sinoite (disilicon dinitride oxide), N vacancy paired with a Si vacancy, charge state +1, total spin 1, approximate point group C1 by PBEsol on HSE06 geometries → net spin magnetization summed over all N sites 1.70 electrons, net spin magnetization summed over all O sites 0.23 electrons, net spin magnetization summed over all Si sites 0.07 electrons